{"compound": "bixbyite In2O3", "space_group": "Ia-3", "system": "Ga on In's site next to a vacancy of In, charge 0, spin 1/2, on the In site with 6 O at a mean 2.19 Å and the In site with 6 O at a mean 2.19 Å, about C1 symmetry, nucleus: In with 6 O at 2.10 to 2.47 Å, 3.33 Å from the atom with the most spin", "method": "r²SCAN on HSE06 geometries", "remark": "the isotropic part lacks core polarization", "indium-115 isotropic HFC constant [MHz]": -33.7, "¹¹⁵In anisotropic HF coupling A_aniso (A∥ = A_iso + 2A_aniso) [MHz]": 0.51}
{"compound": "InGaZnO₄", "space_group": "P2/m, monoclinic", "system": "N(O)–Vac(O) center, Ga and Zn ordered in rows, charge 0, spin 1/2, on the O site with 2 Ga and 2 Zn at a mean 1.99 Å and the O site with 2 Ga and 2 Zn at a mean 2.03 Å, about C1 symmetry, nucleus: In with 6 O at 2.15 to 2.23 Å, 3.64 Å from the atom with the most spin", "method": "PBEsol on HSE06 geometries", "remark": "this charge is never the stable one; the isotropic part lacks core polarization", "indium-115 isotropic HFC constant [MHz]": 125, "¹¹⁵In anisotropic HF coupling A_aniso (A∥ = A_iso + 2A_aniso) [MHz]": 1.87}